amorphous InGaZnO4 generated with a cooling rate of 270 K/ps, O atom (bonded to 3 Ga; 3.75 Å from the defect) at interstitial H (charge -1; as a hydroxyl; nearest metals In at 2.5 Å, In at 2.5 Å, In at 2.8 Å, Zn at 2.8 Å and In at 3.0 Å) by r²SCAN (remark: not checked against measurements; a learned potential made the glass; metals trap two of the electrons, and in HSE06 such forms are almost never as stable as charge +1; without the cell's charged background, about 0.2 eV higher per unit of positive charge; with the core hole its sign may differ) -> O 1s XPS binding energy shift (initial-state approximation) referenced to the mean of all O sites in the defect-free film 0.85 eV, initial-state ΔBE(O 1s) vs. the same atom without the defect -0.06 eV